SnGe11 in P1, As substituting for Ge (site 9 of 11), 1 in 33
functional: GFN1-xTB (tight binding)
density of states within about 0.4 eV of the Fermi level: 0.179 states/eV per atom

ScBaO₃ in Pm3̄m, cubic, point defect Bi_Sc, substitution level 1/8
functional: LDA
density of states within about 0.4 eV of the Fermi level: 0.852 states/eV per atom

HfSTe in P-3m1
functional: r2SCAN
remark: doubtful
density of states within about 0.4 eV of the Fermi level: 0.234 states/eV per atom

Zn₃AuNiPtZr₃ in P3, trigonal
functional: PBEsol
density of states within about 0.4 eV of the Fermi level: 0.606 states/eV per atom

ordered Zr₁.₅Ti₁.₅Au in Pmm2, orthorhombic
functional: vdW-DF3-opt2
density of states within about 0.4 eV of the Fermi level: 1.130 states/eV per atom

Mg3In2Sn3 in P-1, Al substituting for In, 1 in 8
functional: BEEF-vdW
density of states within about 0.4 eV of the Fermi level: 0.440 states/eV per atom

W₃Ti₂N₅ in P6̄m2, hexagonal
functional: PBEsol
density of states within about 0.4 eV of the Fermi level: 0.315 states/eV per atom

PdRhIrFe in P4mm, tetragonal
functional: PBEsol
density of states within about 0.4 eV of the Fermi level: 1.167 states/eV per atom
largest spin moment on one atom: 2.561 μB

Au₂ScMgSi₂ in P6̄m2, hexagonal, neutral point defect Au_Sc, simulation box of 24 atoms
functional: HSE12s
density of states within about 0.4 eV of the Fermi level: 0.243 states/eV per atom

CuBa₂O₄ in I4/mmm, tetragonal
functional: r2SCAN
remark: doubtful: the average over energy may be far from the value at the Fermi level itself, and can even change the other way
density of states within about 0.4 eV of the Fermi level: 0.538 states/eV per atom

ordered IrGa₀.₂Al₀.₈ in P4/mmm, tetragonal, neutral point defect Ga_Ir (site 1 of 3), simulation box of 40 atoms
functional: PBEsol
density of states within about 0.4 eV of the Fermi level: 0.382 states/eV per atom

Au₂YMg in P6₃/mmc, hexagonal, point defect Pb_Mg, substitution level 1/8
functional: PBEsol
density of states within about 0.4 eV of the Fermi level: 0.521 states/eV per atom

La2InBi5 in Cmmm, Pb substituting for In, 1 in 4
functional: HSE06
density of states within about 0.4 eV of the Fermi level: 0.475 states/eV per atom

Ti₂ScBa₃O₉ in P3̄m1, trigonal, neutral point defect Va_O (next to 1 Sc and 1 Ti), simulation box of 30 atoms
functional: vdW-DF-C09
density of states within about 0.4 eV of the Fermi level: 0.000 states/eV per atom
largest spin moment on one atom: 0.000 μB

C38-type manganese aluminum germanide, point defect Si_Ge, substitution level 1/8
functional: r2SCAN
density of states within about 0.4 eV of the Fermi level: 0.344 states/eV per atom
spin polarisation near the Fermi level: 30.80 %
net spin moment of the cell: 18.86 μB
largest spin moment on one atom: 2.614 μB

Zr₄HfSe₇Te₃ in P3m1, trigonal, point defect P_Se (site 7 of 7), substitution level 1/21
functional: rVV10
density of states within about 0.4 eV of the Fermi level: 0.255 states/eV per atom

Ru2NiB2 in P4/mbm
functional: HSE06
density of states within about 0.4 eV of the Fermi level: 0.436 states/eV per atom

fluorite-type PtSn2 in Fm-3m, Mg substituting for Sn, 1 in 16
functional: BEEF-vdW
density of states within about 0.4 eV of the Fermi level: 0.362 states/eV per atom

Mo₃NbC₂N₂ in P6̄m2, hexagonal, neutral point defect Va_C, simulation box of 32 atoms
functional: r2SCAN
density of states within about 0.4 eV of the Fermi level: 0.315 states/eV per atom

Ag₁₂Ba in C2/m, monoclinic
functional: r2SCAN
remark: doubtful
density of states within about 0.4 eV of the Fermi level: 0.264 states/eV per atom

YMg₃Ca₂ in P4/mmm, tetragonal, point defect Cd_Mg (14-fold site), substitution level 1/12
functional: PBEsol
density of states within about 0.4 eV of the Fermi level: 0.912 states/eV per atom

B2 ruthenium aluminide, point defect Rh_Ru, substitution level 1/16
functional: PBEsol
density of states within about 0.4 eV of the Fermi level: 0.727 states/eV per atom

V15W in Cmmm, Ti substituting for V (site 4 of 7), 3.33% Ti
functional: r2SCAN
density of states within about 0.4 eV of the Fermi level: 1.532 states/eV per atom

MnPd11 in Immm
functional: PBEsol
remark: not the ground state
density of states within about 0.4 eV of the Fermi level: 1.445 states/eV per atom
spin polarisation near the Fermi level: 8.93 %
largest spin moment on one atom: 3.881 μB

Nb₃S₄ in P6₃/m, hexagonal, point defect Gd_Nb, substitution level 1/12
functional: r2SCAN
density of states within about 0.4 eV of the Fermi level: 0.347 states/eV per atom
spin polarisation near the Fermi level: 0.28 %
net spin moment of the cell: 6.97 μB
largest spin moment on one atom: 6.972 μB

AgTi₂ in I4/mmm, tetragonal, point defect Na_Ag, with 20% sodium
functional: r2SCAN
density of states within about 0.4 eV of the Fermi level: 0.764 states/eV per atom

Sc2AsSb in P4/mmm
functional: PBEsol
density of states within about 0.4 eV of the Fermi level: 0.178 states/eV per atom

Ni₈Zr₃Mg in Cm, monoclinic
functional: r2SCAN+rVV10
density of states within about 0.4 eV of the Fermi level: 0.730 states/eV per atom

Sc5Si3 in I4/mcm
functional: PBEsol
density of states within about 0.4 eV of the Fermi level: 1.024 states/eV per atom

Al₂Pt₂Ba in I4/mmm, tetragonal
functional: MS-PBEl
density of states within about 0.4 eV of the Fermi level: 0.454 states/eV per atom

PdTe₄ in P1̄, triclinic, neutral point defect Va_Pd, simulation box of 30 atoms
functional: rVV10
density of states within about 0.4 eV of the Fermi level: 0.542 states/eV per atom

La6SiP2Se3 in C2/m, neutral Si-on-Se antisite (site 1 of 2), 36-atom cell
functional: PBEsol
density of states within about 0.4 eV of the Fermi level: 0.347 states/eV per atom